Calculated properties

At the r2SCAN level, Mo2Cr3C2 (molybdenum chromium carbide) (space group C2/m) ([100] axis strained uniaxially by +1.2%) (remark: doubtful: the average over energy may be far from the value at the Fermi level itself, and can even change the other way) shows an average DOS within approximately ±0.2 eV of the Fermi level of 0.645 states/eV per atom.
According to BLYP, PtCoGeSi (space group Pm) (in the unit cell of PtPdGeSi) has an average DOS within approximately ±0.2 eV of the Fermi level of 0.548 states/eV per atom.
According to LDA, ZrS (zirconium sulfide) (space group P4/nmm) ([100] axis strained uniaxially by -1%) has an average DOS within approximately ±0.2 eV of the Fermi level of 0.710 states/eV per atom and a mean carrier speed at the Fermi energy of 4.475 10⁵ m/s.
At the TM level, Ag3In4 (space group C2/m) shows an average DOS within approximately ±0.2 eV of the Fermi level of 0.402 states/eV per atom.
At the PBEsol level, intermetallic AuPbBi (space group P3m1) (-1% isotropic strain within the (0001) plane) shows an average DOS within approximately ±0.2 eV of the Fermi level of 0.478 states/eV per atom, a mean carrier speed at the Fermi energy of 9.721 10⁵ m/s and an average in-plane stress (σ_xx + σ_yy)/2 (tensile > 0) of -0.213 GPa.
At the LAK level, Cd2SeTe (space group P4/nmm) ([100] axis strained uniaxially by +3%) shows an average DOS within approximately ±0.2 eV of the Fermi level of 0.154 states/eV per atom.
At the r2SCAN level, BaPtGe3 (barium platinum germanide) (space group I4mm) shows an average DOS within approximately ±0.2 eV of the Fermi level of 0.344 states/eV per atom.
At the LDA level, V2AlC MAX phase shows an average DOS within approximately ±0.2 eV of the Fermi level of 0.567 states/eV per atom.
According to rev-vdW-DF2, SnReTe4 (tin rhenium telluride) (space group P2/m) has an average DOS within approximately ±0.2 eV of the Fermi level of 0.505 states/eV per atom.
At the PBEsol level, intermetallic FeNi5 (space group Cmmm) (+4.5% [001] uniaxial strain, lateral dimensions fixed) shows an average DOS within approximately ±0.2 eV of the Fermi level of 0.996 states/eV per atom, a spin polarization around the Fermi energy of -67.10 %, a max. atomic spin moment m_s of 2.829 μB, a strain energy of 18.71 meV/atom and a uniaxial stress (+ tensile, − compressive) of 12.49 GPa.
At the BLYP level, Ge3Pb4C3 (space group R3m) shows an average DOS within approximately ±0.2 eV of the Fermi level of 0.352 states/eV per atom.
At the PBEsol+SOC level, AgSnSb (space group P3m1) (+1% biaxial strain in the (0001) plane) shows an average DOS within approximately ±0.2 eV of the Fermi level of 0.456 states/eV per atom and a mean carrier speed at the Fermi energy of 8.478 10⁵ m/s.